Simulation summary

HSE12s run on KAgSe in Cmcm (remark: without LO-TO splitting) finished: highest phonon wavenumber at q = 0 (without LO–TO splitting) = 241 1/cm
PBEsol+DMFT run on WMoRh2 in Pmm2 finished: max. long-lived d moment (PM state) = 0.135 μB, max. d-shell μ_inst = 1.777 μB, m*/m_band = 1.090
WC run on GaBr2I in P63/mmc finished: computed minimum direct energy gap = 1.090 eV
rVV10 run on PbSnS2 in Amm2 finished: E_f = -0.63 eV atom⁻¹
SCAN run on KLi2Sb in R3m finished: computed Eg = 0.73 eV
r²SCAN run on TiSSe in Pnma (remark: doubtful: the gap is so narrow that the bands may be crossed or inverted) finished: computed Eg = 0.05 eV
r²SCAN run on Ag3AuC4N4S4 in Pm finished: E_f = 0.24 eV atom⁻¹
GW (G₀W₀@HSE06) run on HgAl2Se2Te2 in C2 finished: computed Eg = 2.38 eV
GGA-PBEsol run on Ba2MgP2 in Cmc21 finished: incompressibility = 41 GPa
r²SCAN run on Mg5SSe4 in R3m finished: E_f = -1.50 eV atom⁻¹
HSE run on Cu2CdGeS2Te2 in Fmm2 (remark: doubtful) finished: directionally averaged hole effective mass (harmonic mean) = 0.298 m₀
GGA-PBEsol run on WTaPd4 in P4/mmm finished: D_calc = 14.52 g/cm³, avg. NN distance rNN = 2.743 Å, cell length a = 2.777 Å, unit-cell parameter c = 11.73 Å, mean distance d_avg of the 12 nearest atoms from the Ta site = 2.768 Å